DFT results

* ordered CaBr$_{0.5}$Cl$_{1.5}$ (R-3m, no. 166): r²SCAN+rVV10 mean Bader charge on calcium atoms 1.59 e, mean Bader charge on bromine atoms -0.77 e, mean Bader charge on chlorine atoms -0.80 e
* CsInSe$_3$Y (P2$_1$/m, no. 11): r²SCAN+rVV10 mean Bader charge on cesium atoms 0.80 e, mean Bader charge on yttrium atoms 1.95 e, mean Bader charge on indium atoms 0.70 e, mean Bader charge on selenium atoms -1.15 e
* Hf$_2$Rh$_5$Ti (Pbam, no. 55): DFT-r2SCAN mean Bader charge on hafnium atoms 1.72 e, mean Bader charge on titanium atoms 1.53 e, mean Bader charge on rhodium atoms -1.00 e
* BiPd$_2$Zr (P4/mmm, no. 123): DFT-r2SCAN mean Bader charge on zirconium atoms 1.73 e, mean Bader charge on palladium atoms -0.85 e, mean Bader charge on bismuth atoms -0.03 e
* FeHfP (P-62m, no. 189): DFT-r2SCAN mean Bader charge on hafnium atoms 1.61 e, mean Bader charge on iron atoms -0.02 e, mean Bader charge on phosphorus atoms -1.58 e
* HO$_5$PSn (P-1, no. 2): DFT-r2SCAN mean Bader charge on tin atoms 2.73 e, mean Bader charge on hydrogen atoms 0.64 e, mean Bader charge on phosphorus atoms 3.90 e, mean Bader charge on oxygen atoms -1.46 e
* F$_6$LiOs (R-3, no. 148): DFT-r2SCAN mean Bader charge on lithium atoms 0.93 e, mean Bader charge on osmium atoms 2.79 e, mean Bader charge on fluorine atoms -0.62 e
* CoSnTb (Pnma, no. 62): DFT-r2SCAN mean Bader charge on terbium atoms 1.45 e, mean Bader charge on cobalt atoms -0.55 e, mean Bader charge on tin atoms -0.90 e
* PbSr (Cmcm, no. 63): DFT-r2SCAN mean Bader charge on strontium atoms 1.33 e, mean Bader charge on lead atoms -1.33 e
* Ba4HfP4 (P-43n): r²SCAN+rVV10 mean Bader charge on barium atoms 1.35 e, mean Bader charge on hafnium atoms 1.68 e, mean Bader charge on phosphorus atoms -1.77 e
* Rb5AgBi2 (R-3m): r²SCAN+rVV10 mean Bader charge on rubidium atoms 0.69 e, mean Bader charge on silver atoms -0.52 e, mean Bader charge on bismuth atoms -1.47 e
* RhSc$_3$Zn (Cmcm, no. 63): DFT-r2SCAN mean Bader charge on scandium atoms 1.21 e, mean Bader charge on rhodium atoms -2.36 e, mean Bader charge on zinc atoms -1.26 e